{"formula": "Ag2Ca2O3", "sg": "Cmme, no. 67", "case": "non-spin-polarized", "xc": "DFT-r2SCAN", "ρ_calc [g/cm^3]": 4.95, "cohesive energy (E_coh) [eV atom⁻¹]": 4.44}
{"formula": "MoGa2O6", "sg": "P-31m, no. 162", "xc": "DFT-r2SCAN", "ρ_calc [g/cm^3]": 6.14, "signed distance to the hull of all other phases (positive above) [meV per atom]": 91, "cohesive energy (E_coh) [eV atom⁻¹]": 5.14}
{"formula": "LaNdMn2As2Te2", "sg": "Pmm2", "xc": "r2SCAN+rVV10", "ρ_calc [g/cm^3]": 6.15, "signed distance to the hull of all other phases (positive above) [meV per atom]": 11}
{"formula": "Fe4TaTi3Sb4", "sg": "P-43m, no. 215", "xc": "DFT-r2SCAN", "ρ_calc [g/cm^3]": 8.08, "signed distance to the hull of all other phases (positive above) [meV per atom]": 41, "cohesive energy (E_coh) [eV atom⁻¹]": 4.53, "DOS(EF) [per eV per atom]": 0.56}
{"formula": "Zn5CN2", "sg": "P3, no. 143", "xc": "r2SCAN+rVV10", "ρ_calc [g/cm^3]": 6.11, "signed distance to the hull of all other phases (positive above) [meV per atom]": 72, "cohesive energy (E_coh) [eV atom⁻¹]": 3.23, "DOS(EF) [per eV per atom]": 0.12}
{"formula": "Mn3NiMg4O8", "sg": "C2/m, no. 12", "xc": "r2SCAN+U", "ρ_calc [g/cm^3]": 4.70, "signed distance to the hull of all other phases (positive above) [meV per atom]": 23}
{"formula": "GaNaS2", "sg": "I-42d, no. 122", "xc": "DFT-r2SCAN", "ρ_calc [g/cm^3]": 2.87, "cohesive energy (E_coh) [eV atom⁻¹]": 3.58}
{"formula": "In2Zn3N4", "sg": "R3m, no. 160", "xc": "DFT-r2SCAN", "ρ_calc [g/cm^3]": 6.26, "cohesive energy (E_coh) [eV atom⁻¹]": 3.18, "DOS(EF) [per eV per atom]": 0.035}
{"formula": "TcFe2O5", "sg": "C2/c, no. 15", "xc": "r2SCAN+U", "ρ_calc [g/cm^3]": 5.79, "signed distance to the hull of all other phases (positive above) [meV per atom]": 25}
{"formula": "TaFe2Ca2N5", "sg": "P21, no. 4", "xc": "DFT-r2SCAN", "ρ_calc [g/cm^3]": 5.26, "signed distance to the hull of all other phases (positive above) [meV per atom]": 48, "cohesive energy (E_coh) [eV atom⁻¹]": 5.44}